Ag$_2$Ba$_3$Ga$_2$ (space group C2/m)
functional: r²SCAN
σ$_{abs}$/V for a small spherical nanoparticle in water at λ = 400–700 nm: 28 μm²/μm³
σ$_{abs}$/V for a small spherical nanoparticle in water at λ = 700–1350 nm: 7.8 μm²/μm³

CoFe$_2$NZn (space group P4/mmm)
functional: r²SCAN
σ$_{abs}$/V for a small spherical nanoparticle in water at λ = 400–700 nm: 15 μm²/μm³
σ$_{abs}$/V for a small spherical nanoparticle in water at λ = 700–1350 nm: 6.8 μm²/μm³

NbS$_8$Ti$_3$ (space group R$\bar{3}$m)
functional: r2SCAN+rVV10
σ$_{abs}$/V for a small spherical nanoparticle in water at λ = 400–700 nm: 17 μm²/μm³
σ$_{abs}$/V for a small spherical nanoparticle in water at λ = 700–1350 nm: 4.3 μm²/μm³

TaSi2 (space group I4/mmm)
functional: r²SCAN
σ$_{abs}$/V for a small spherical nanoparticle in water at λ = 400–700 nm: 10 μm²/μm³
σ$_{abs}$/V for a small spherical nanoparticle in water at λ = 700–1350 nm: 6.5 μm²/μm³

CP$_2$Ti$_4$ (space group Pbam)
functional: r²SCAN
σ$_{abs}$/V for a small spherical nanoparticle in water at λ = 400–700 nm: 15 μm²/μm³
σ$_{abs}$/V for a small spherical nanoparticle in water at λ = 700–1350 nm: 6.6 μm²/μm³

Ag$_2$BaPt$_3$ (space group P6/mmm)
functional: r²SCAN
σ$_{abs}$/V for a small spherical nanoparticle in water at λ = 400–700 nm: 16 μm²/μm³
σ$_{abs}$/V for a small spherical nanoparticle in water at λ = 700–1350 nm: 3.9 μm²/μm³

Nb$_5$Ru$_6$Sn (space group Immm)
functional: r²SCAN
σ$_{abs}$/V for a small spherical nanoparticle in water at λ = 400–700 nm: 7.3 μm²/μm³
σ$_{abs}$/V for a small spherical nanoparticle in water at λ = 700–1350 nm: 2.9 μm²/μm³

AlMg$_2$Sc (space group Cmcm)
functional: r²SCAN
σ$_{abs}$/V for a small spherical nanoparticle in water at λ = 400–700 nm: 17 μm²/μm³
σ$_{abs}$/V for a small spherical nanoparticle in water at λ = 700–1350 nm: 4.2 μm²/μm³